Calculations on Hf₂In₂O₇ [C2/m] with PBE yield a Debye temperature from elastic wave velocities of 262.4 K.
Calculations on HgSeTeZn [P3m1] with WC yield an E_f of -0.29 eV/atom.
With HSE06@PBE, we obtain for a two-dimensional crystal of BiInSnTe₄ (remark: doubtful) an E_vac − E_VBM of 5.06 eV.
Calculations on AgAuO [P4/mmm] with PBE yield a cell volume per atom of 16.5 A^3/atom.